Crystal	Space group	Functional	Remark	Result
SrIrSi	#129	MACE-MPA-0 (machine-learned potential)	doubtful: it relaxed to a cell whose proportions differ from the given one's by over 8%	Hill shear modulus 35.13 GPa; Hill-averaged Young's modulus 81.21 GPa; elastic constant C11 156.6 GPa; elastic constant C12 41.21 GPa; elastic constant C13 17.96 GPa; elastic constant C33 24.45 GPa
Hg3Se2Te	Imm2	GGA-PBEsol	-	Hill shear modulus 14.06 GPa; Hill-averaged Young's modulus 38.43 GPa; Voigt-Reuss-Hill Poisson ratio ν_VRH 0.366; vL (polycrystal) 2.884 km/s; polycrystalline transverse sound velocity 1.325 km/s; Debye temperature ΘD from the average sound velocity 142.0 K